{"compound": "SiH3SiH2 on the (0001) face of ruthenium precovered by N,N′-dimethylacetamidinate at 3.1 per nm²", "system": "1.59 nm² cell, Me-amd: N,N'-dimethylacetamidinate", "method": "r2SCAN+rVV10//rev-vdW-DF2", "remark": "the same calculation in rev-vdW-DF2 missed its lab check on clean surfaces; an adsorbate has partly split", "E_form using SiH4 gas and H2 gas as references [eV]": -3.73}
{"compound": "Si• with Ge, O and Si back bonds near the interface of HfO2/SiO2 on Si0.5Ge0.5(001) coherently strained to Si", "system": "0.4 Å into the Si0.5Ge0.5 from interface 4, the lower (001) face of Si0.5Ge0.5 against SiO2, total charge 0, reaction: among the atoms of Si• + HF, a step that breaks Hf-F and forms Si-F", "method": "HISS + transition-state theory with a kT/h prefactor", "remark": "one path at one site in one model; a more direct path may be much lower; the products have a lower arrangement; not checked against measurements", "log10 k_rev [s⁻¹] at 125 °C": 0.3, "log10 k_rev [s⁻¹] at 400 °C": 5.7}